First-principles data

At the DFT (r2SCAN) level, pentatungsten trisilicide (space group P4/nmm, #129) shows a cell volume per atom of 14.5 A^3/atom.

According to hybrid DFT (HSE06), Sr$_5$Bi$_2$Te$_2$ (space group P2$_1$/c, #14) has a calculated E$_g$ of 1.46 eV.